## NiSe<sub>2</sub> (No. 164), isolated sheet, N = 5 layers
r²SCAN+D3(BJ) results
work function: 5.20 eV

## PtPd<sub>2</sub>Te<sub>3</sub>Se<sub>3</sub> (No. 146), isolated sheet, N = 3 layers
rVV10 results
remark: doubtful
work function: 4.69 eV

## CaFe<sub>2</sub>SiP (100) (No. 107), 5.8 Å thick layer
PBEsol results
work function: 3.90 eV

## Pt2AuZn7 (P3m1), (11-20) surface, 8.5 Å film
r²SCAN+D3(BJ)-ATM+SOC results
work function: 4.63 eV

## IrIn2O6 (Pnnm), (100) surface, 10.0 Å film
HISS+SOC results
work function: 7.39 eV

## ScPtIn<sub>2</sub> (001) (No. 63), 11.4 Å thick layer
HSEsol results
work function: 4.06 eV

## Ba<sub>8</sub>Ca (110) (No. 139), 9.0 Å thick layer
HISS results
work function: 2.29 eV

## Sc<sub>3</sub>AuGa<sub>2</sub> (110) (No. 123), 4.8 Å thick layer
HSE06 results
work function: 3.94 eV

## Au<sub>2</sub>Al (001) (No. 141), 17.1 Å thick layer
LDA results
work function: 4.58 eV

## W4Mo (I4/m), (100) surface, 10.6 Å film
PBEsol results
work function: 4.36 eV

## BaSc<sub>2</sub>S<sub>3</sub> (11-20) (No. 164), 5.7 Å thick layer
r2SCAN results
work function: 2.26 eV

## AuCu<sub>5</sub>, (10-10)-oriented slab, ~12 Å slab cut parallel to the {11-20} planes of the hexagonal parent structure
HSE06 results
work function: 4.25 eV